Simulation summary

rutile-type FeF$_{2}$, lattice fixed to that of MnF$_{2}$ | LDA+U | net moment 0.00 μB/atom; vs experiment: FeF2 (amorphous): saturation moment per atom 1.3 μB (film, approximate; saturated at high field, below 21 K, magnetization)
MgMnTe$_{2}$ in Cm, monoclinic, +0.75% [001] uniaxial strain | DFT (PBEsol) | net moment 0.00 μB/atom
MnNi$_{7}$O$_{8}$ in Fm$\bar{3}$m, cubic | r2SCAN meta-GGA | net moment 0.19 μB/atom
InVO$_{3}$ in R3c, rhombohedral | DFT (PBEsol) | net moment 0.39 μB/atom
VSnSe$_{2}$S$_{2}$ in P3m1, trigonal | optB88-vdW | net moment 0.17 μB/atom
Mn$_{4}$Nb$_{2}$O$_{9}$ in P$\bar{3}$c1, trigonal | PBE+U | net moment 0.00 μB/atom
Tl5MnF9 in Pmc21 | PBE+U | net moment 0.20 μB/atom
MnO in R$\bar{3}$m, rhombohedral, [11$\bar{2}$0] axis strained by +2%, remaining dimensions unchanged | DFT (PBEsol) | net moment 0.00 μB/atom
CoFe in Pmm2, orthorhombic | AM05 | net moment 2.15 μB/atom; vs experiment: CoFe (Pm-3m): saturation moment per atom 2.42 μB (ordered alloy)
CoCu$_{3}$ in Pmmm, orthorhombic | DFT (PBE) | net moment 0.37 μB/atom
DyPtBi in F$\bar{4}$3m, cubic, +1% isotropic strain within the (001) plane | r2SCAN meta-GGA (remark: doubtful: the cells may be in different spin or electronic states, so their differences needn't come from the stated change) | net moment 1.60 μB/atom
L10 CoPd | AM05 | net moment 1.12 μB/atom; vs experiment: CoPd (Fm-3m): saturation moment per atom 1.16 μB (extrapolated to 0 K and infinite field, magnetic induction)
Bi$_{2}$FeAlO$_{6}$ in R3, rhombohedral, +1% [0001] uniaxial strain | DFT (PBE) | net moment 0.50 μB/atom
Mo$_{2}$V$_{2}$S$_{5}$Se$_{3}$ in P3m1, trigonal, -0.8% [1$\bar{1}$00] uniaxial strain | PBE+D3(BJ) | net moment 0.14 μB/atom
La$_{2}$RuCuSb$_{4}$ in P$\bar{4}$m2, tetragonal | DFT (PBEsol) | net moment 0.00 μB/atom
Ba$_{4}$AlFeNb$_{2}$O$_{12}$ in Amm2, orthorhombic | vdW-DF-cx | net moment 0.25 μB/atom
wüstite (FeO), +1% isotropic strain within the (001) plane | DFT (PBE) | net moment 2.00 μB/atom
Fe3AlO6 in R3 | DFT (PBE) | net moment 0.50 μB/atom
TaMnPb$_{2}$Si$_{2}$ in C2/m, monoclinic | optB88-vdW | net moment 0.54 μB/atom
Mg$_{2}$CoZn$_{2}$O$_{5}$ in R$\bar{3}$m, rhombohedral | r2SCAN meta-GGA | net moment 0.30 μB/atom
FeAu$_{2}$Ni in P4/mmm, tetragonal | DFT (PBEsol) (remark: not the ground state) | net moment 0.91 μB/atom
TiNbCo$_{6}$ in P$\bar{6}$m2, hexagonal | optB86b-vdW | net moment 0.00 μB/atom
Na2NiTiO4 in P2/m, +0.75% biaxial strain in the (100) plane | PBEsol+U | net moment 0.25 μB/atom
IrCo2 in P-3m1 | r2SCAN meta-GGA (remark: not the ground state) | net moment 1.44 μB/atom